Calculations on a regular Hf-O bond near the o-HfO2(100)/a-SiO2 interface (0.6 Å into the orthorhombic HfO2 from interface 1, total charge 0, reaction: Hf-O + H2O → Hf-OH + H-O) with r²SCAN+rVV10 (remark: one path at one site in one model; not checked against measurements) yield an EIS relative to neutral site + H2O(g) of -1.03 eV and an EFS relative to neutral site + H2O(g) of -0.72 eV.
Calculations on an O vacancy near the interface of HfO2/SiO2 on Si(001) (model 2) (2.6 Å into the amorphous SiO2 from interface 1, the upper (001) face of Si against SiO2, total charge 0, reaction: Si-Si + H2O → Si-OH + H-Si) with r²SCAN (remark: one path at one site in one model; may include a change elsewhere in the stack; not checked against measurements) yield an EIS relative to neutral site + H2O(g) of -0.24 eV, an apparent reaction barrier measured from the isolated neutral site and gaseous H2O of 0.71 eV and an EFS relative to neutral site + H2O(g) of -2.75 eV.